oxygen vacancy with 2 incorporated fluorine atoms near the interface of amorphous HfO2 on amorphous InGa3Zn2O8, 2.5 Å into the amorphous InGa3Zn2O8 from interface 1 by HISS (remark: one site in one model; shallow levels aren't counted) => stable charge across the gap of amorphous InGa3Zn2O8 0.00 e